Calculated properties

α-cristobalite SiO2(101) with a single-silanol surface concentration of 4.9 × 10¹⁴ cm⁻², reaction Ga-O-H* + ZnEt2 → Ga-O-ZnEt* + C2H6 (next cycle's ligand exchange; following O-H* + GaMe3 → O-GaMe2* + CH4 and then O-GaMe2* + H2O → O-GaMe(OH)* + CH4 and then O-GaMe(OH)* + H2O → O-Ga(OH)2* + CH4; the grafted Ga is bonded to one O and one OH of the surface), 1.63 nm² cell / HSE06-D3(BJ)//r²SCAN+rVV10 (remark: r2SCAN+rVV10 missed its lab check on barriers; the starting surface has a lower form) / activation barrier (from the adsorbed state): 0.97 eV / transition-state energy (relative to the separated reactants): 0.18 eV / reverse barrier (from the adsorbed products): 1.78 eV / overall barrier (largest rise from any state to a later one, desorption included): 0.97 eV